Crystal, Case, Functional, Remark, Result
(101)-oriented alpha-cristobalite SiO2 with a silanol number of 4.9 OH/nm2 (all single silanols), "reaction O-SnBr3* + NH3 → O-SnBr2(NH2)* + HBr (co-reactant's ligand exchange; following O-H* + SnBr4 → O-SnBr3* + HBr; the grafted Sn is bonded to one O of the surface), 1.63 nm² supercell", transition-state theory on RPBE//r2SCAN+rVV10, r2SCAN+rVV10 missed its lab check on barriers, "log10 of the rate of crossing the barrier in s⁻¹ (from the gas at 1 Torr, per free site, 200 °C) -5.7; log10 of the rate of crossing the barrier in s⁻¹ (from the gas at 1 Torr, per free site, 300 °C) -4.6; log10 of the rate of crossing the barrier in s⁻¹ (from the gas at 1 Torr, per free site, 400 °C) -3.7; log10 of the rate constant of crossing the barrier in s⁻¹ (from the adsorbed state, 100 °C) -2.9; log10 of the rate constant of crossing the barrier in s⁻¹ (from the adsorbed state, 200 °C) 0.3; log10 of the rate constant of crossing the barrier in s⁻¹ (from the adsorbed state, 300 °C) 2.4"
sinoite (Si2N2O), "aluminum substituting for silicon paired with antisite oxygen on the nitrogen sublattice (Al_Si–O_N), ground-state structure at each charge state q", HSEsol, one charge would lose its carrier to a band; not checked against measurements, transition level above valence band (+1/0) 0.00 eV; pressure coefficient of the transition level's height above the valence band (+1/0) 13 meV/GPa; pressure coefficient of the transition level's depth below the conduction band (+1/0) 46 meV/GPa
hydroxylated α-Al2O3(0001) (15.3 bridging OH/nm²), "band of the bend of CH bonded to two C and Ru (mixed with the wag of CH2 bonded to two C; the 3rd highest in wavenumber of 7 such; one mode per cell) at the reacting site after the step Ru(chd)(CO)3 → Ru(chd)(CO)2* + CO (chd = 1,3-cyclohexadiene), cell area 1.4 nm²", rev-vdW-DF2, not checked against measurements; the product may have lower forms, "infrared intensity (per cell, field normal to the surface) 0.7 km/mol"
"Si(100)(2×1)-H, one H atop each dimer atom", "etch step (*Si)2(*SiH)SiCl + Cl(g) → (*Si)(*SiH)SiCl2 + *Si• (Cl• breaking the Si-Si back bond), 1.18 nm² surface cell", HSE06-D3(BJ)//r2SCAN+rVV10 with a ωB97M-V cluster correction, not checked against measurements; without the halogen atom's spin-orbit coupling, reaction energy (from the separated reactants to the product) -1.57 eV
Si substituting for Hf at the (-111) twin boundary in monoclinic HfO2, "substituting on the most open Hf site, charge 0, one solute atom per 1.32 nm²", r²SCAN, not checked against measurements, segregation energy from a substitutional site in bulk HfO2 (negative if bound) -1.02 eV
zinc blende Al0.67Sc0.33N with P on 4.17% of the anion sites, "stress-free, one quasi-random Al32Sc16P2N46 cell", r2SCAN+rVV10, -, volume per cation site 23.92 Å³
"thermal ALD of TiN on N/Ti-terminated TiN(100) from TiCpCl3, then N2H4", "doses: 10 Pa for 2 s then 100 Pa for 10 s, with 5 s purges", a mean-field microkinetic model on optB88-vdW//rev-vdW-DF2 (worse than guessing on published processes), "this model missed its lab check; the model lacks some of a nitride's states, so a lack of growth may be false; the model has no sink for the precursor's carbon, so any that stays limits growth; no growth of TiN; that may be false, as this functional puts deposition too far uphill", net N growth per cycle (100 °C) 0.00 atoms/nm²; net Ti growth per cycle (100 °C) 0.00 atoms/nm²; net N growth per cycle (200 °C) 0.00 atoms/nm²; net Ti growth per cycle (200 °C) 0.00 atoms/nm²; net N growth per cycle (300 °C) 0.00 atoms/nm²; net Ti growth per cycle (300 °C) 0.00 atoms/nm²
amorphous In-Zn oxide (In:Zn = 5:1), "O atom (bonded to 2 In and 2 Zn; 2.48 Å from the defect) at interstitial H (charge -1; as H on metal; nearest metals In at 1.8 Å, Zn at 1.9 Å, In at 2.8 Å, Zn at 2.9 Å and In at 2.9 Å)", LAK on r2SCAN geometries, such values missed their lab check; a learned potential made the glass; usually not the lowest form at this charge, quadrupole coupling C_Q of ¹⁷O 2.42 MHz
gas-phase proton-transfer reaction NiClF + HF → NiF2 + HCl, -, r2SCAN-D4//ωB97X-D3(BJ), the same calculation in ωB97M-V missed its lab check on transition metals' reaction enthalpies, reaction enthalpy at 298 K 49.0 kJ/mol
transition state for hydrolytic cleavage of the Ti-O bond of the Ti(OH)3-OTi(OH)3 cluster of TiO2 under acid attack by H3O⁺ in water, "6 further explicit waters, etchant at 1 mol/L, hydrolysis; at this point: Ti-O breaks", ωB97M-V/SMD//B3LYP-D4, -, Ti-O Wiberg bond order (bond to the leaving group) 0.05; intrinsic atomic orbital charge on the central Ti 1.41 e; intrinsic atomic orbital charge on the leaving O -0.66 e
inward O diffusion at the C54 TiSi2(131) surface with Si/Ti termination, "axes a < b < c, the most weakly bound atom of an adsorbed layer of 9.5 O atoms/nm² (7 per cell), with the others left on the surface, from its most stable site up to 2.15 Å deep to that 2.15 to 4.3 Å deep", RPBE on rescaled rev-vdW-DF2 geometries, "not checked against measurements; a lower route may have been missed; not the effective barrier, as the route passes a lower minimum that would trap the atom", energy of the saddle point relative to the starting site (without zero-point energy) 2.26 eV
reaction Ni(iPr-dad)* → Ni* + iPr-dad* on Al-terminated NiAl(100), "iPr-dad: 1,4-diisopropyl-1,4-diazabutadiene", harmonic transition-state theory on RPBE//rev-vdW-DF2, "the saddle has no imaginary mode on a rigid slab; the barrier may be too low, as DFT didn't follow the whole path; an earlier saddle may be higher", "log10 of the forward rate constant in s⁻¹ (200 °C) 4.3; log10 of the forward rate constant in s⁻¹ (300 °C) 5.7; log10 of the forward rate constant in s⁻¹ (400 °C) 6.7; log10 of the backward rate constant in s⁻¹ (300 °C, per site at unit coverages) 2.1"
a free-standing (0001) film of 4 cation layers cut from hexagonal (P-3m1) La2O3, "indexed on a 3.9 × 3.9 × 6.1 Å cell, 2×2 cell, with 3 × (O replaced by NH) on each face per 53 Å² cell", r2SCAN+rVV10, not checked against measurements, surface stress along the cell's 7.86 Å edge (positive if tensile) 1.39 N/m; surface stress perpendicular to the cell's 7.86 Å edge (positive if tensile) 1.42 N/m; magnitude of the shear surface stress along the cell's 7.86 Å edge 0.00 N/m
OSG network (SiCOH) of composition Si30C10O55H30 with a third as many CH3 groups as silicon atoms, "reaction Si-O + H2S → Si-SH + H-O of one molecule with one Si-O bond, one bond selected for low E_TS, r = 1.62 Å, CN(attacked Si) = 4 O, CN(leaving O) = 2 Si, θ(Si–O–Si) = 122°", r2SCAN+rVV10, this method missed its lab check on reaction energies; the glass is a bond-switching model, "free energy of reaction (each gas at 1 bar, 25 °C) 1.06 eV; free energy of reaction (each gas at 1 bar, 400 °C) 1.64 eV; free energy of reaction (each gas at 1 bar, 900 °C) 2.36 eV"
Zr-O bond breaking by OH⁻(aq) in ZrO2 modeled as a Zr(OH)3-OZr(OH)3 cluster, "microsolvated by 6 additional H2O, c(etchant) = 1 mol/L, bond hydrolysis", PBE0-D3(BJ)/SMD//B3LYP-D4, "this method missed its lab check; the change with temperature is unreliable; the metal has fewer neighbors than in many solids, so may react far more easily than its film; the metal may hold too few waters; ωB97M-V's barriers on metals are below measured ones; forms with a further bridge, which can be much lower, were left out", "log10 of the Eyring rate per bond in s⁻¹ (80 °C, 1 mol/L of etchant) 7.4"
decomposition of MoO2Cl2* to MoOCl2* + O* over silicon-terminated tetragonal MoSi2(112) with preadsorbed chlorine (4.8 atoms/nm²), surface cell area 1.24 nm², harmonic transition-state theory on r2SCAN+rVV10//rev-vdW-DF2, "the same calculation in rev-vdW-DF2 missed its lab check on clean surfaces' barriers; the saddle has no imaginary mode on a rigid slab; the surface itself rearranges; the layer rearranges into a higher form than its reference, and a lower one may exist; may be too fast, as any rise to the separated fragments isn't counted", "log10 of the reaction probability per collision from the gas (300 °C, if the layer doesn't block it) 0.0"